DFT results

- Sc₆In₂N(1 1 1) (space group No. 225): r2SCAN surface energy 1.17 J/m2
- Ti₂VO₄ (space group No. 15): r2SCAN+U average volume per atom 11.3 A^3/atom
- W (space group Pm-3n): r2SCAN G-modulus 145 GPa, Young's modulus of elasticity 377 GPa; vs experimental value: W (bcc, Im-3m): shear modulus = 152 GPa, Young's modulus = 411 GPa
- Co₃P (space group No. 82): r2SCAN average volume per atom 10.6 A^3/atom
- Ag₂GaBS₄ (space group No. 82): r2SCAN enthalpy of formation -0.48 eV/atom
- Cu₂CdO₄ (space group No. 88): r2SCAN+U+rVV10 magnetic moment per atom 0.00 μ_B/atom
- Rb₃In₂Bi₃ (space group No. 63): r2SCAN+rVV10 average volume per atom 38.2 A^3/atom
- SrGaGe (space group No. 194): r2SCAN root mean square Fermi velocity 4.76 10⁵ m/s, Drude plasma frequency for E ∥ a 2.44 eV, plasma frequency along the b axis 2.44 eV, c-axis plasma frequency 3.47 eV
- AlTaO4 (space group Pbcn): G0W0 with spin-orbit coupling computed band gap 5.48 eV
- La₂SiP (space group No. 63): LDA ρ_calc 5.43 g/cc, decomposition energy (negative if stable) 15 meV per atom, density of states at the Fermi level 0.45 per eV per atom
- Sr3Ag11 (space group Immm): r2SCAN G-modulus 20 GPa, Young's modulus of elasticity 54 GPa
- ZnMoO2 (space group C2/m), (10-1) surface: r2SCAN surface energy 1.17 J/m2
- Zn₂TiO₄ (space group No. 95): r2SCAN r2SCAN-BTE phonon thermal conductivity at room temperature, maximised over all directions 5.17 W/(m·K)
- FeCo3Ge (space group Cmcm): r2SCAN+DMFT at 600 K with a fixed double counting, paramagnetic, with an assumed rate for phonons DMFT-calculated specific electrical resistance at 600 K 142 μΩ-cm, DMFT Seebeck coefficient at 600 K -8.3 μV K⁻¹
- ordered CdGeAs₁.₅P₀.₅ (space group No. 5), temperature: 300: Boltzmann equation in PET-MAD, on a structure that the potential relaxed and DFT didn't wave-like tunneling fraction of κ_L at room temperature from the Boltzmann transport equation with a machine learning potential 0.74 %, 4ph share of the total scattering rate of heat-carrying phonons at room temperature (phonon BTE with an ML potential) 10.7 %, mean free path above which phonons carry half of the heat at room temperature (Boltzmann transport, machine-learned potential) 195.6 nm, a-axis lattice thermal conductivity at room temperature (BTE, machine-learned potential) 7.85 W/(m·K), lattice thermal conductivity along the b axis at room temperature from the Boltzmann transport equation with a machine-learning potential 7.38 W/(m·K), lattice thermal conductivity along the c axis at room temperature (BTE, MLIP) 7.80 W/(m·K)
- LiYNiF₆ (space group No. 102): r2SCAN+U G-modulus 29 GPa, Young's modulus of elasticity 76 GPa
- Ba₂BiTaO₆ (space group No. 12): r2SCAN B_0 137 GPa
- ZrTi3C4 (space group Cmmm): r2SCAN average volume per atom 10.9 A^3/atom
- Cu2ZnSiSeS3 (space group P1), temperature: 300: r2SCAN+rVV10 phonon thermal conductivity along the c axis at room temperature from r2SCAN Boltzmann transport calculations 6.18 W/(m·K)
- Sc2CoGe2 (space group P4/mbm): Meep, on r2SCAN extinction ratio of the wire grid at 365 nm 28.8 dB, wire-grid polarizer transmittance at 365 nm 65 %
- MnCoAl2 (space group P4/mmm), (103) surface: r2SCAN surface energy 1.99 J/m2
- LaPd₂In₂ (space group No. 11): r2SCAN minimum over directions of the r2SCAN phonon-limited resistivity ρ at room temperature 36.31 μΩ-cm
- CaNdAlO4 (space group Cmcm), gap: G0W0: the Bethe-Salpeter equation (on r2SCAN's bands) S_1 exciton binding energy (BSE) 0.362 eV, E(first non-dark singlet) − E(S_1) 362 meV
- Cu₂HfSe₃ (space group No. 12): r2SCAN r2SCAN-BTE phonon thermal conductivity at room temperature, maximised over all directions 1.73 W/(m·K)
- ZrAl₄C₄ (space group No. 164): r2SCAN, Reuss's bound at 300 K r2SCAN Reuss-averaged bulk modulus at room temperature 178.4 GPa
- LiBa₂OsO₆ (space group No. 225): r2SCAN enthalpy of formation -2.25 eV/atom
- K2Sb4S7 (space group C2/c): r2SCAN+rVV10 G-modulus 12 GPa, Young's modulus of elasticity 30 GPa
- Sr₂CuO₄ (space group No. 139): r2SCAN G-modulus 67 GPa, Young's modulus of elasticity 170 GPa
- SmCuIn₂ (space group No. 63): r2SCAN (remark: 4f moments left out) magnetic moment per atom 0.00 μ_B/atom
- Cs₂CdSnTe₄ (space group No. 121): r2SCAN average volume per atom 40.6 A^3/atom
- anhydrite (CaSO₄) (space group No. 63): DD-r2SCANH computed band gap 10.61 eV
- Hf₂Al (space group No. 140): r2SCAN average volume per atom 20.2 A^3/atom